Simulation summary

With DFT-HSE06, we obtain for a MgHf4InN2(11-20) slab in P-6m2 (4.8 Å thick film) a density of states within about 0.2 eV of the Fermi energy of 0.595 states/eV per atom.

With DFT-r2SCAN, we obtain for Pt substituting for Ti (site 2 of 2) in Ti3NiS6 in R-3 (16.7% Pt) an a of 5.905 angstrom, a lattice constant c of 16.99 angstrom, an average distance from the impurity site to the 6 nearest atoms of 2.451 angstrom and a change in cell volume per atom of 1.278 %.